HSE06 on r²SCAN geometries run on amorphous mixed oxide of indium, gallium and zinc in the atomic proportions 5:1:3, O atom (bonded to 3 In and 1 Zn; 3.40 Å from the defect) at an O vacancy (charge +2; the missing O was bonded to 2 In and 2 Zn; nearest metals Zn at 1.8 Å, Zn at 2.0 Å, In at 2.4 Å, In at 2.4 Å and Ga at 3.1 Å) (remark: such values missed their lab check; a learned potential made the glass; includes a lasting rearrangement of the glass) finished: electric quadrupole coupling constant C_Q of the O-17 nucleus = 3.24 MHz
LAK on r²SCAN geometries run on amorphous In-Zn oxide (In:Zn = 1:2), O atom (bonded to 2 In and 2 Zn at 1.96 to 2.15 Å), defect-free, quenched sample 4 (remark: such values missed their lab check; a learned potential made the glass) finished: electric quadrupole coupling constant C_Q of the O-17 nucleus = -1.98 MHz
DFT (r2SCAN) run on amorphous mixed oxide of indium, gallium and zinc in the atomic proportions 1:4:1, O atom (bonded to 1 In, 2 Ga and 1 Zn; 2.93 Å from the defect) at an O vacancy (charge 0; the missing O was bonded to 1 In, 1 Ga and 1 Zn; nearest metals Ga at 1.5 Å, In at 1.6 Å, Zn at 2.2 Å, Ga at 3.3 Å and Ga at 3.6 Å) (remark: such values missed their lab check; a learned potential made the glass) finished: electric quadrupole coupling constant C_Q of the O-17 nucleus = 3.60 MHz, asymmetry ηQ of the quadrupole coupling tensor = 0.69
HSE06 on r²SCAN geometries run on amorphous mixed oxide of indium, gallium and zinc in the atomic proportions 1:1:4, O atom (bonded to 2 In and 2 Zn; 2.57 Å from the defect) at an O vacancy holding two H (charge 0; as two H on metals; the missing O was bonded to 1 In, 1 Ga and 2 Zn; nearest metals Ga at 1.8 Å, Zn at 2.1 Å, In at 2.4 Å, Zn at 2.6 Å and Ga at 3.3 Å) (remark: such values missed their lab check; a learned potential made the glass) finished: electric quadrupole coupling constant C_Q of the O-17 nucleus = -0.85 MHz
DFT (r2SCAN) run on amorphous gallium zinc oxide with an atomic Ga:Zn ratio of 1:1, O atom (bonded to 2 Ga and 2 Zn; to 2 Ga and 1 Zn without the defect; 3.05 Å from the defect) at an O vacancy holding one H (charge +1; as H on metal; the missing O was bonded to 2 Ga and 1 Zn; nearest metals Ga at 1.6 Å, Ga at 2.0 Å, Zn at 2.5 Å, Zn at 3.1 Å and Zn at 3.3 Å) (remark: such values missed their lab check; a learned potential made the glass) finished: electric quadrupole coupling constant C_Q of the O-17 nucleus = 3.23 MHz, asymmetry ηQ of the quadrupole coupling tensor = 0.28
LAK on r²SCAN geometries run on amorphous indium zinc oxide with an atomic In:Zn ratio of 2:1, O atom (bonded to 3 In; 3.72 Å from the defect) at two interstitial H from a split H2 (charge 0; as one H on metal and a hydroxyl; the metals nearest to either H are Zn at 1.6 Å, Zn at 2.4 Å, In at 2.5 Å, Zn at 2.6 Å and In at 2.7 Å) (remark: such values missed their lab check; a learned potential made the glass) finished: electric quadrupole coupling constant C_Q of the O-17 nucleus = 5.09 MHz
HSE06 on r²SCAN geometries run on amorphous In-Ga oxide (In:Ga = 1:5), O atom (bonded to 1 In and 2 Ga; 2.72 Å from the defect) at interstitial H (charge -1; as H on metal; nearest metals Ga at 1.6 Å, In at 2.3 Å, Ga at 3.0 Å, In at 3.1 Å and Ga at 3.2 Å) (remark: such values missed their lab check; a learned potential made the glass; usually not the lowest form at this charge) finished: electric quadrupole coupling constant C_Q of the O-17 nucleus = 5.96 MHz
r²SCAN with semicore states run on amorphous indium gallium oxide with an atomic In:Ga ratio of 1:1, O atom (bonded to 2 In and 1 Ga at 1.86 to 2.16 Å), quenched, defect-free, sample ID 6 (remark: such values missed their lab check; a learned potential made the glass) finished: electric quadrupole coupling constant C_Q of the O-17 nucleus = -3.10 MHz
DFT (r2SCAN) run on amorphous Ga2O3 (a-Ga2O3), O atom (bonded to 4 Ga; 3.01 Å from the defect) at interstitial H (charge +1; as a hydroxyl; nearest metals Ga at 2.5 Å, Ga at 2.5 Å, Ga at 2.6 Å, Ga at 2.8 Å and Ga at 2.8 Å) (remark: such values missed their lab check; a learned potential made the glass; the sign means little, as η is near 1) finished: electric quadrupole coupling constant C_Q of the O-17 nucleus = 2.35 MHz, asymmetry ηQ of the quadrupole coupling tensor = 0.94
LAK on r²SCAN geometries run on amorphous indium gallium oxide with an atomic In:Ga ratio of 2:1, O atom (bonded to 4 In; 2.61 Å from the defect) at an O vacancy with one H 4.3 Å away (charge -1; as H on metal; the missing O was bonded to 2 In and 1 Ga; the metals nearest to the vacant site are In at 1.8 Å, In at 2.0 Å, In at 2.2 Å, In at 2.3 Å and In at 3.8 Å) (remark: such values missed their lab check; a learned potential made the glass; it may ionize in a larger cell; metals trap two of the electrons, and in HSE06 such forms are almost never as stable as charge +1) finished: electric quadrupole coupling constant C_Q of the O-17 nucleus = 2.93 MHz
r²SCAN with semicore states run on amorphous indium zinc oxide with an atomic In:Zn ratio of 1:1, O atom (bonded to 1 In and 3 Zn at 1.96 to 2.13 Å), quenched, defect-free, sample ID 6 (remark: such values missed their lab check; a learned potential made the glass; the sign means little, as η is near 1) finished: electric quadrupole coupling constant C_Q of the O-17 nucleus = -2.11 MHz
DFT (r2SCAN) run on amorphous In-Ga-Zn oxide (In:Ga:Zn = 1:2:1), O atom (bonded to 2 In and 1 Ga; 3.12 Å from the defect) at an O vacancy holding one H (charge -1; as H on metal; the missing O was bonded to 2 In and 1 Ga; nearest metals Zn at 1.6 Å, Ga at 1.7 Å, In at 2.3 Å, In at 2.5 Å and In at 3.7 Å) (remark: such values missed their lab check; a learned potential made the glass; metals trap two of the electrons, and in HSE06 such forms are almost never as stable as charge +1) finished: electric quadrupole coupling constant C_Q of the O-17 nucleus = 5.18 MHz, asymmetry ηQ of the quadrupole coupling tensor = 0.37
LAK on r²SCAN geometries run on amorphous In-Ga-Zn oxide (In:Ga:Zn = 1:1:2), O atom (bonded to 2 In and 1 Zn; to 2 In and 2 Zn without the defect; 3.93 Å from the defect) at interstitial H (charge -1; as a hydroxyl; nearest metals Zn at 2.4 Å, Zn at 2.4 Å, Zn at 2.5 Å, Zn at 2.8 Å and In at 2.9 Å) (remark: such values missed their lab check; a learned potential made the glass; it may ionize in a larger cell; metals trap two of the electrons, and in HSE06 such forms are almost never as stable as charge +1; includes a lasting rearrangement of the glass) finished: electric quadrupole coupling constant C_Q of the O-17 nucleus = 3.06 MHz
LAK on r²SCAN geometries run on amorphous In-Ga-Zn oxide (In:Ga:Zn = 2:1:3), O atom (bonded to 1 Ga and 3 Zn at 1.87 to 2.20 Å), defect-free, quenched sample 4 (remark: such values missed their lab check; a learned potential made the glass) finished: electric quadrupole coupling constant C_Q of the O-17 nucleus = -2.48 MHz
HSE06 on r²SCAN geometries run on amorphous indium zinc oxide with an atomic In:Zn ratio of 1:5, O atom (bonded to 1 In and 3 Zn; 2.80 Å from the defect) at an O vacancy holding one H (charge +1; as H on metal; the missing O was bonded to 2 In and 1 Zn; nearest metals Zn at 2.0 Å, In at 2.1 Å, In at 2.5 Å, Zn at 2.8 Å and Zn at 3.2 Å) (remark: such values missed their lab check; a learned potential made the glass) finished: electric quadrupole coupling constant C_Q of the O-17 nucleus = 4.32 MHz
HSE06 on r²SCAN geometries run on amorphous mixed oxide of indium, gallium and zinc in the atomic proportions 10:1:1, O atom (bonded to 2 In and 2 Zn; 3.33 Å from the defect) at an O vacancy holding one H (charge +1; as H on metal; the missing O was bonded to 4 In; nearest metals In at 2.1 Å, In at 2.1 Å, In at 2.5 Å, In at 2.9 Å and Zn at 3.7 Å) (remark: such values missed their lab check; a learned potential made the glass) finished: electric quadrupole coupling constant C_Q of the O-17 nucleus = 1.74 MHz
DFT (r2SCAN) run on amorphous indium gallium oxide with an atomic In:Ga ratio of 1:2, O atom (bonded to 3 Ga; 3.04 Å from the defect) at an O vacancy (charge 0; the missing O was bonded to 1 In and 3 Ga; nearest metals Ga at 1.6 Å, Ga at 1.7 Å, Ga at 2.3 Å, In at 2.7 Å and Ga at 3.2 Å) (remark: such values missed their lab check; a learned potential made the glass) finished: electric quadrupole coupling constant C_Q of the O-17 nucleus = 5.59 MHz, asymmetry ηQ of the quadrupole coupling tensor = 0.33
LAK on r²SCAN geometries run on amorphous mixed oxide of indium, gallium and zinc in the atomic proportions 1:3:6, O atom (bonded to 2 Ga and 1 Zn; 2.90 Å from the defect) at an O vacancy holding two H (charge +2; as one H on metal and a hydroxyl; the missing O was bonded to 2 Ga and 1 Zn; nearest metals Ga at 1.8 Å, Ga at 1.9 Å, Zn at 2.6 Å, Zn at 3.2 Å and Ga at 3.4 Å) (remark: such values missed their lab check; a learned potential made the glass) finished: electric quadrupole coupling constant C_Q of the O-17 nucleus = 4.58 MHz
r²SCAN with semicore states run on amorphous mixed oxide of indium, gallium and zinc in the atomic proportions 3:1:1, O atom (bonded to 1 In, 1 Ga and 1 Zn at 1.85 to 2.25 Å), quenched, defect-free, sample ID 7 (remark: such values missed their lab check; a learned potential made the glass) finished: electric quadrupole coupling constant C_Q of the O-17 nucleus = 2.02 MHz
DFT (r2SCAN) run on InGaZnO4 (amorphous, quench rate = 270 K/ps), O atom (bonded to 1 In, 2 Ga and 1 Zn; 2.93 Å from the defect) at interstitial H (charge +1; as a hydroxyl; nearest metals Ga at 2.4 Å, Zn at 2.5 Å, Ga at 3.2 Å, Ga at 3.3 Å and In at 3.4 Å) (remark: such values missed their lab check; a learned potential made the glass) finished: electric quadrupole coupling constant C_Q of the O-17 nucleus = -1.65 MHz, asymmetry ηQ of the quadrupole coupling tensor = 0.18
LAK on r²SCAN geometries run on amorphous In-Ga-Zn oxide (In:Ga:Zn = 3:2:1), O atom (bonded to 2 In and 2 Ga; 3.22 Å from the defect) at interstitial H (charge -1; as H on metal; nearest metals Zn at 1.7 Å, Zn at 1.8 Å, Ga at 3.1 Å, Zn at 3.1 Å and Ga at 3.2 Å) (remark: such values missed their lab check; a learned potential made the glass; usually not the lowest form at this charge) finished: electric quadrupole coupling constant C_Q of the O-17 nucleus = 2.87 MHz
HSE06 on r²SCAN geometries run on amorphous indium zinc oxide with an atomic In:Zn ratio of 1:3, O atom (bonded to 3 In and 1 Zn; 3.78 Å from the defect) at interstitial H (charge -1; as H on metal; nearest metals Zn at 1.6 Å, Zn at 1.7 Å, Zn at 2.7 Å, In at 2.9 Å and Zn at 3.2 Å) (remark: such values missed their lab check; a learned potential made the glass; usually not the lowest form at this charge; includes a lasting rearrangement of the glass) finished: electric quadrupole coupling constant C_Q of the O-17 nucleus = 2.36 MHz
DFT (r2SCAN) run on amorphous In-Ga-Zn oxide (In:Ga:Zn = 1:3:2), O atom (bonded to 2 Ga and 1 Zn; 2.87 Å from the defect) at an O vacancy with one H 2.6 Å away (charge -1; as H on metal; the missing O was bonded to 1 Ga and 3 Zn; the metals nearest to the vacant site are Ga at 1.5 Å, Zn at 1.7 Å, Zn at 1.8 Å, Zn at 3.0 Å and Ga at 3.3 Å) (remark: such values missed their lab check; a learned potential made the glass; metals trap two of the electrons, and in HSE06 such forms are almost never as stable as charge +1) finished: electric quadrupole coupling constant C_Q of the O-17 nucleus = -4.03 MHz, asymmetry ηQ of the quadrupole coupling tensor = 0.88
HSE06 on r²SCAN geometries run on amorphous In-Ga-Zn oxide (In:Ga:Zn = 2:3:1), O atom (bonded to 1 In and 2 Ga; 3.31 Å from the defect) at an O vacancy (charge +2; the missing O was bonded to 2 In and 2 Ga; nearest metals Ga at 2.2 Å, In at 2.4 Å, In at 2.5 Å, Ga at 3.0 Å and Ga at 3.3 Å) (remark: such values missed their lab check; a learned potential made the glass) finished: electric quadrupole coupling constant C_Q of the O-17 nucleus = 5.93 MHz